Simulation summary

tetragonal (P42/nmc) ZrO2 with Al on 6.25% of the cation sites and V on 6.25% of the cation sites, stress-free, one quasi-random Zr28Al2V2O64 cell by DFT-LDA (remark: the same calculation in r2SCAN+rVV10 missed its lab check; the tetragonal cell is distorted, and is tetragonal only on average) -> energy relative to the monoclinic phase -10.6 meV per formula unit